First-principles data

ZnS (space group F-43m), antiphase boundary on (112), after sliding sideways from the ideal structure, mean of two inequivalent boundaries | HSE06 on r2SCAN geometries (remark: not checked against measurements; the cell has little or no gap; the two boundaries charge each other, so it depends on their spacing) | fault energy: 2680 mJ/m²